Calculations on SiFN(CH3)2* dissociation to SiN(CH3)2* + F* on the NiSi(111) surface exposing both Ni and Si with rev-vdW-DF2 yield a Si-F bond length in the transition state (breaking bond) of 1.72 Å, a magnitude of the TS imaginary frequency with the slab atoms held fixed of 37 cm-1, a net Bader charge of the adsorbate at the transition state of -0.12 e and a zero-point energy contribution to the forward activation barrier of -0.04 eV.